Computed values

- free-standing (110) slab of polar orthorhombic (Pca21) Hf0.5Zr0.5O2 with 8 cation layers, [001] polar axis, Hf and Zr on alternating atomic planes, NH3 adsorbed on both surfaces at 1 per 37 Å² each: r2SCAN+rVV10 (remark: not checked against measurements) specific surface energy (mean of both faces, relative to the crystal and free NH3 at 0 K) 1.25 J/m², relative energy (references: bulk monoclinic P21/c and free NH3, 0 K) 399.0 meV per cation, E_rel of the parent crystal (reference: bulk monoclinic P21/c) 39.3 meV per cation, ΔE_ads per NH3 vs. the bare slab (exothermic if negative) -1.632 eV
- freestanding ZrO2 membrane with (111) faces and 8 cation layers, derived from the cubic Fm-3m polymorph, no adsorbates, symmetry imposed: one-shot HSE06 on r2SCAN+rVV10 orbitals and geometries (remark: not checked against measurements; keeps its phase only while its symmetry is held) specific surface energy (mean of both faces) 0.96 J/m², energy with respect to the bulk monoclinic (P21/c) phase 341.6 meV per cation
- freestanding HfO2 membrane with (100) faces and 5 cation layers, derived from the cubic Fm-3m polymorph, no adsorbates, symmetry imposed: HSE06 on r2SCAN+rVV10 geometries (remark: not checked against measurements; keeps its phase only while its symmetry is held) specific surface energy (mean of both faces) 1.76 J/m², energy with respect to the bulk monoclinic (P21/c) phase 796.8 meV per cation, absolute vacuum-level difference between the two surfaces 0.00 eV